DFT results

Calculations on NaLaZr2O6 [P4/mmm] with MACE-MPA-0 (machine-learned potential) yield a Hill-averaged shear modulus GH of 69.29 GPa, an E_VRH of 182.5 GPa, an elastic tensor component C11 of 295.8 GPa, an elastic tensor component C12 of 82.21 GPa, an elastic tensor component C13 of 105.7 GPa and an elastic tensor component C33 of 322.4 GPa.
With TASK, we obtain for LiGeNO [Pmmn] a calculated lowest direct band-gap energy E_dir of 3.307 eV.
With DFT (r2SCAN), we obtain for CoRu3Ni3 [Imm2] a magnetic moment per atom of 0.5 Bohr magnetons per atom.
With optB88-vdW, we obtain for Pb3O4 [Pbam] (-1% biaxial strain in the (001) plane) a directionally averaged hole effective mass (harmonic mean) of 0.680 mₑ.
With DFT-PBEsol, we obtain for Ni3Pd [I4/mmm] (ferromagnetic) a mean atomic volume of 12 Å³ per atom.
With r2SCAN-L, we obtain for Cr6AlSi [P4/mmm] (remark: doubtful) an electronic DOS in a window of about ±0.2 eV centered on the Fermi energy of 0.436 states/eV per atom, a spin polarisation of the electronic states near the Fermi level of -90.61 % and a maximum local spin moment of 2.040 μB.
With PET-OMat-S (machine-learned potential), we obtain for Ag2SnTiTe4 [Fmm2] a lowest Γ-point phonon frequency excluding acoustic modes (imaginary reported as negative) of 27.01 cm-1.
With DFT (LDA), we obtain for TiMnTe8 [P422] an electronic DOS in a window of about ±0.2 eV centered on the Fermi energy of 0.550 states/eV per atom and a maximum local spin moment of 3.430 μB.
Calculations on Pt2TaS6 [C2/m] with DFT (LDA) yield an electronic DOS in a window of about ±0.2 eV centered on the Fermi energy of 0.555 states/eV per atom.
Calculations on InAl5P6 [C222] with r2SCAN+D3(BJ) yield a formation enthalpy of -0.7 eV per atom.
With DFT-PBEsol, we obtain for Sr2Mn3Sb2O2 [I4/mmm] (antiferromagnetic order between adjacent (100) planes) a mean atomic volume of 18 Å³ per atom.
Calculations on Cu3Fe2Co [Pm] (P = 6 GPa) with DFT (r2SCAN) yield a magnetic moment per atom of 1.2 Bohr magnetons per atom.
With DFT (r2SCAN), we obtain for Ba2Au3Se2Te2 [I4/mmm] a formation enthalpy of -0.8 eV per atom.
With HSE06+BSE, we obtain for B1 quicklime ((110)-plane biaxial strain: -1.2%) a binding energy of the first direct exciton of 0.458 eV, an energy of the first bright exciton of 5.157 eV and a refractive index at 589 nm including excitonic effects of 2.006. As measured, unstrained CaO (lime, Fm-3m) has a refractive index of 1.838 (at 589 nm).
Calculations on MnFeGe [Pmmn] with MACE-MPA-0 (machine-learned potential) yield a formation enthalpy of -0.1 eV per atom.
With HSE06+D3, we obtain for SbCl5 [P21/c] a calculated band gap of 3.2 eV.
Calculations on CrPd4Au3 [I4/mmm] (ferromagnetic) with r2SCAN-L yield an electronic DOS in a window of about ±0.4 eV centered on the Fermi energy of 0.746 states/eV per atom, a spin polarisation of the electronic states near the Fermi level of 42.00 % and a maximum local spin moment of 3.408 μB.
With OFR2, we obtain for CuAl6 [I4/mmm] (-2.25% biaxial strain in the (001) plane) an electronic DOS in a window of about ±0.2 eV centered on the Fermi energy of 0.359 states/eV per atom.
With OFR2, we obtain for Zr6GeSb [Pm-3] an electronic DOS in a window of about ±0.2 eV centered on the Fermi energy of 1.262 states/eV per atom.
With TASK, we obtain for PtCu3 [Pmm2] (-2% strain applied along the [010] axis) an electronic DOS in a window of about ±0.2 eV centered on the Fermi energy of 0.286 states/eV per atom and an average Fermi velocity of 7.210 10⁵ m/s.
With r2SCAN+D3(BJ)-ATM, we obtain for C7H8O2Te [P-1] (P = 2 GPa) (remark: doubtful: the cell isn't fully relaxed) a mean atomic volume of 9 Å³ per atom.
Calculations on BaCuGa3 [I4mm] ((001)-plane biaxial strain: +2.4%) with TASK yield an electronic DOS in a window of about ±0.2 eV centered on the Fermi energy of 0.378 states/eV per atom.
With GLLB-SC, we obtain for ordered Ge0.875Si0.125 [P-4m2] ((001)-plane biaxial strain: -2.4%) a calculated band gap of 0.4 eV.
With DD-RSH-CAM, we obtain for indium vanadate [I41/a] (same cell size and shape as ScVO4) a calculated band gap of 4.2 eV.
With PET-OMat-S (machine-learned potential), we obtain for SrMn2N3 [Cmcm] a lowest Γ-point phonon frequency excluding acoustic modes (imaginary reported as negative) of -57.66 cm-1.
Calculations on ZnGeO3 [Pnma] with SevenNet-l3i5+D3(BJ) (machine-learned potential) yield a mean atomic volume of 10 Å³ per atom.
Calculations on NaHgS [C2/m] with DFT-PBEsol yield a mean atomic volume of 25 Å³ per atom.
Calculations on Zr2GeC MAX phase ((0001)-plane biaxial strain: +1.5%) with MS2 yield an electronic DOS in a window of about ±0.2 eV centered on the Fermi energy of 0.376 states/eV per atom.
With DFT (r2SCAN), we obtain for PuF3 [P63/mmc] a formation enthalpy of -4.2 eV per atom. In experiments on PuF3 (hexagonal, P-3c1), the formation enthalpy is -4.021 eV/atom.
Calculations on ordered HgSe0.125Te0.875 [Fmm2] with Stillinger-Weber (force field) yield a mean atomic volume of 33 Å³ per atom.
Calculations on r-BN [R3m] (at 1.5 GPa) with optB88-vdW yield an electron effective mass of 0.50 mₑ.
With hybrid DFT (HSE06), we obtain for CSi5 [R32] a calculated band gap of 0.8 eV.